Calculated properties

We ran r²SCAN on a neutral S vacancy in marcasite FeS2 (Pnnm) (S-rich) and found that its defect formation energy without geometry optimisation is 3.57 eV and its ΔM_tot is 0.0 μ_B.

When a V_B^{0} center in orthorhombic triiron boride (B-rich) is calculated with r²SCAN, the defect formation energy without geometry optimisation is 1.98 eV and the ΔM_tot is 0.8 μ_B.

We ran r²SCAN on a V_N^{0} center in orthorhombic calcium azide (Fddd, orthorhombic) (site 32h at 0.03 0.31 1.0, N-rich) and found that its defect formation energy without geometry optimisation is 0.88 eV and its ΔM_tot is 1 μ_B.

When a neutral Pd vacancy in PdCu4 (P42/m) (Pd-rich) is calculated with r²SCAN, the defect formation energy without geometry optimisation is 1.79 eV and the ΔM_tot is 0.0 μ_B.